Simulation summary

Nb4WSe10 in R3m
functional: r²SCAN+rVV10
atomic volume: 22 Å³ per atom

Co3Al2 in P4/mmm, +1.5% biaxial strain in the (001) plane
functional: PBEsol
length of lattice vector a: 2.842 Å
unit-cell edge length c: 13.91 Å
volumetric mass density: 6.819 g/cc
average nearest-neighbor distance ⟨d_NN⟩: 2.439 Å
minimum first-shell distance around Al: 2.449 Å
maximum first-shell Al–neighbour separation r_max: 2.457 Å